Calculated properties

| Compound | Symmetry | System | Method | Remark | Result |
|---|---|---|---|---|---|
| LaRuP | P4/nmm | (001) surface plane | DFT-r2SCAN | - | surface energy 0.37 J/m2 |
| BaScSi | P4/nmm | (001) surface plane | DFT-PBE | - | surface energy 0.28 J/m2 |
| YAgTe2 | P3m1 | interstitial H | the study of a defect (r2SCAN, against HSE06's band edges) | - | defect's formation energy in mid-gap, under the growth that favours it 1.59 eV |
| Li11Rh7Pt4Ga22 | C2/m | - | DFT-r2SCAN | - | magnetic moment 0.00 μB/atom |
| RbScTe2 | R-3m | - | r2SCAN+rVV10 | - | magnetic moment 0.00 μB/atom |
| BeZnPoTe | Pmc21 | - | r2SCAN+rVV10 | - | density 6.44 g/cm³; cohesive energy 2.96 eV/atom |
| Pr2YPt2 | R-3 | - | DFT-r2SCAN | - | formation energy -1.06 eV/atom |
| ZrSnO4 | P2/c | - | r2SCAN+rVV10 | - | volume 12.1 Å³/atom |
| (0001) surface of osmium strained by +2% and held at 25 °C under a pressure of 1000 Pa | - | - | PBE | - | lowest exchange energy with the second layer 0.00 eV; barrier of O + H 1.63 eV; barrier of OH + H 0.86 eV |
| MgZn2F6 | P-31m | - | r2SCAN+rVV10 | or more | electrons' distance to the next band at their edge 5.00 eV; electrons' least distance to the next band, among the states near their edge 5.00 eV |
| In2PSb (ε = −2%) | - | - | golden rule with model ε(q) on k·p from HSE with spin-orbit coupling, exact exchange interpolated by composition | - | log10 of the direct hole Auger coefficient Cp -26.15 cm⁶/s |
| LaTa6Ru3 | P4/mmm | - | DFT-r2SCAN | - | density 14.16 g/cm³; energy above competing phases 81 meV/atom; cohesive energy 7.30 eV/atom; states at Fermi level 0.79 per eV per atom |